Compound, System, Method, Remark, Result
OH-terminated amorphous SiO2 (4.1 OH nm⁻²), "band of the O-H stretch of hydrogen-bonded OH bonded to Si (the higher in wavenumber of 2 such; one mode per cell) at the reacting site before the step O-SiHCl2* + H2O → O-SiHCl(OH)* + HCl (earlier: SiHCl3 binds at O-H and loses Cl as HCl), supercell cross-section 1.5 nm²", rev-vdW-DF2, "such values missed their lab check in r2SCAN+rVV10; one small patch, and a learned potential made the glass", harmonic vibrational frequency 3401 cm^-1
one F atom replacing one O atom in a-InGaZnO4 cooled at a rate of 3 K ps⁻¹, "O position, pre-defect bond distances (Å): 2.02 (Zn), 2.07 (In), 2.10 (Zn), 2.12 (In), EC − EF = 0, ref. ½F2 and ½O2", HSE, "a learned potential made the glass; not checked against measurements; one site in one model; the ion has left its site, so it's more like an interstitial near a neutral vacancy", formation energy in charge state -1 0.48 eV
wurtzite GaN, "B–vacancy complex (BGa–VGa), charge -2, spin 1/2, about C1 symmetry, nucleus: Ga with 4 N at 1.93 to 1.99 Å, 4.36 Å from the atom with the most spin", DD-PBE0 on HSE06 geometries, the isotropic part lacks core polarization, A_iso(⁶⁹Ga) 38.4 MHz; axial hyperfine coupling constant b of ⁶⁹Ga (with A∥ = a + 2b) 6.88 MHz
the gas-phase dissociative electron attachment e⁻ + SiH2(iBu) → SiH2⁻ + iBu, -, ωB97M-V//ωB97X-D3(BJ), not checked against measurements, thermochemical onset at 0 K 1.55 eV
ZB InP, Te-for-P substitution (TeP), HSE, this method missed its lab check, "maximum stable charge state, q_max 1 e; lower limit of the stable charge states 0.00 e"
antimonselite (Sb2Se3), "Zn-for-Sb substitution (ZnSb), 4c site, 6-fold coordinated by selenium, average site–Se distance 2.95 Å", r2SCAN+rVV10 with HSE06 band edges, this method missed its lab check, E(+1/−1) - E_VBM 0.35 eV; E_CBM - E(+1/−1) 1.06 eV
zincblende AlAs, "Sn-for-As substitution (SnAs), -1 charge state, 1 × 10²⁰ defects per cm³, excluding phonon scattering by free carriers", HSE06 (partly with r2SCAN force constants) + T-matrix and Boltzmann transport, the same calculation in r2SCAN missed its lab check on dopants that give free carriers; the defect's scattering is probably a little low, lattice thermal conductivity at 300 K with a boundary scattering length of 20 nm 7.17 W/(m·K); lattice thermal conductivity at 300 K with a boundary scattering length of 100 nm 15.4 W/(m·K); lattice thermal conductivity at 300 K with a boundary scattering length of 1000 nm 29.1 W/(m·K)
gaseous PtS, name: platinum monosulfide, ωB97X-D3(BJ), -, E_ZPE 0.033 eV; harmonic frequency 540 cm^-1
Si(111):CH3 (one CH3 bound to each first-layer Si), "etch step (*Si)3Si(CH3) + H2O(g) + H2O(g) → (*Si)3Si(OH) + CH4(g) + H2O(g) (H2O replacing CH3, with a second H2O as the proton's relay), supercell cross-section 1.15 nm²", RPBE//r2SCAN+rVV10, not checked against measurements, total binding energy of the two coadsorbed reactants relative to the free molecules and surface (negative if bound) -0.09 eV; ΣE(isolated products) − ΣE(isolated reactants) -1.05 eV; ΔE_rxn from isolated reactants to adsorbed products (before desorption) -1.00 eV; energy change on desorption of both gaseous product molecules -0.04 eV
amorphous phase of In-Ga-Zn-O with 1:2:1 cation stoichiometry, "O atom (bonded to 1 In, 1 Ga and 1 Zn; to 2 In and 1 Ga without the defect; 2.75 Å from the defect) at an O vacancy holding two H (charge +2; as one H on metal and a hydroxyl; the missing O was bonded to 2 In, 1 Ga and 1 Zn; nearest metals Zn at 2.0 Å, Ga at 2.1 Å, In at 2.5 Å, In at 2.9 Å and Ga at 3.2 Å)", r²SCAN, "not checked against measurements; a learned potential made the glass; without the cell's charged background, about 0.2 eV higher per unit of positive charge; with the core hole its sign may differ", initial-state chemical shift of the O 1s binding energy from its mean in the defect-free film 0.47 eV; initial-state oxygen 1s core-electron binding energy minus that of the same atom without the defect 0.74 eV
amorphous phase of In-Ga-Zn-O with 10:1:1 cation stoichiometry, "O atom (bonded to 4 In; 3.24 Å from the defect) at an O vacancy holding one H (charge -1; as H on metal; the missing O was bonded to 4 In; nearest metals In at 2.2 Å, In at 2.2 Å, In at 2.2 Å, In at 2.3 Å and In at 3.6 Å)", HSE06 on r2SCAN geometries, "such values missed their lab check; a learned potential made the glass; it may ionize in a larger cell; metals trap two of the electrons, and in HSE06 such forms are almost never as stable as charge +1", ¹⁷O NMR quadrupolar coupling parameter C_Q 0.58 MHz
"NF3 adsorbed on Si0.5Ge0.5(100)-(2×1), with one H on each dimer atom", "coverage 0.82 per nm², intact", r2SCAN+rVV10, "one random arrangement of the alloy; at best metastable, as a reacted form is lower in r2SCAN+rVV10", "deformation energy of the substrate 0.00 eV; distortion energy of the adsorbate, E_dist,ads 0.00 eV; adsorbate-slab interaction energy, excluding deformation energies -0.18 eV; change in nonlocal dispersion energy on adsorption -0.14 eV; ZPE change on adsorption 0.01 eV; highest harmonic vibrational frequency of the adsorbate 1037 cm^-1"